Simulation summary

With RPBE, we obtain for a single W adatom on the Cu(100) surface whose outermost layer is one-quarter Pt (remark: not checked against measurements; the search for paths was incomplete; a lower route may have been missed; a lower site may have been missed; the adatom is metastable, as it's lower once it enters or rearranges the surface; a saddle lies slightly off the traced path; functionals disagree on its spin; the added element's arrangement is assumed) a hopping diffusion barrier in the easiest direction of 0.746 eV and a barrier for exchange with a surface atom of 0.392 eV. Calculations on an individual nickel atom adsorbed on the (110) surface of tungsten under an equibiaxial compressive strain of 1.5% with RPBE (remark: not checked against measurements) yield a hopping diffusion barrier in the easiest direction of 0.449 eV. Calculations on an isolated Al atom adsorbed on the basal plane of single-layer 1T-HfS2 with DFT-PBEsol (remark: the same calculation in r2SCAN+rVV10 missed its lab check on barriers) yield a hopping diffusion barrier in the easiest direction of 0.229 eV. Calculations on a V adatom on Ni(111) with RPBE (remark: the same calculation in r2SCAN+rVV10 missed its lab check on barriers; functionals disagree on its spin) yield a hopping diffusion barrier in the easiest direction of 0.078 eV.